Computed values

[r2SCAN] molybdenum disilicide (MoSi2) [I4/mmm], cleavage on the (103) plane, C11b structure (remark: this method missed its lab check; r2SCAN probably overstates the clean faces' magnetism; leaves out plastic flow and lattice trapping): Griffith mode-I fracture toughness (lowest over the crack front's directions) = 1.52 MPa m^0.5, Griffith mode-I fracture toughness (highest over the crack front's directions) = 1.53 MPa m^0.5